We ran PBEsol on a (001) slab of As<sub>4</sub>Ba<sub>3</sub>Si<sub>2</sub> (space group C2/c) (12.9 Å film) and found that its E<sub>vac</sub> − E<sub>VBM</sub> is 3.82 eV.
We ran HSEsol on a (010) slab of Bi<sub>3</sub>InS<sub>6</sub> (space group P2<sub>1</sub>/m) (8.0 Å film) and found that its E<sub>vac</sub> − E<sub>VBM</sub> is 6.12 eV.
When a (010) slab of Al<sub>3</sub>In<sub>2</sub>P<sub>4</sub>Sb (space group Cm) (6.1 Å film) is calculated with PBEsol, the E<sub>vac</sub> − E<sub>VBM</sub> is 5.39 eV.
When a (100) slab of KRbS<sub>4</sub>Sb<sub>2</sub> (space group C2) (15.2 Å film) is calculated with AM05, the E<sub>vac</sub> − E<sub>VBM</sub> is 4.23 eV.